HfSiC2 (R3m), lattice parameters set to TiSiC2 values
functional: GLLB-SC
remark: doubtful
electron effective mass: 0.50 electron masses

gallium(III) arsenide, [001] axis strained uniaxially by +1.5%
functional: PBEsol
electron effective mass: 0.02 electron masses
experiment: unstrained GaAs (cubic, F-43m): electron mass 0.067 m_e (300 K)

Mg2STe (P-4m2)
functional: PBEsol
electron effective mass: 0.25 electron masses

SrMg2N2 (P-3m1)
functional: PBEsol
electron effective mass: 0.20 electron masses

MgCdSe2 (P3m1), lattice parameters set to MgZnSe2 values
functional: PBE
electron effective mass: 0.14 electron masses

GeSiC2 (P-4m2), [001] axis strained uniaxially by -1%
functional: GFN1-xTB (tight binding)
electron effective mass: 0.38 electron masses

AlB2N2P (I-4m2), (001) biaxial strain, ε∥ = +2.4%, ε⊥ = 0
functional: PBE
electron effective mass: 0.38 electron masses

zinc-blende titanium monocarbide (F-43m)
functional: LDA
electron effective mass: 0.55 electron masses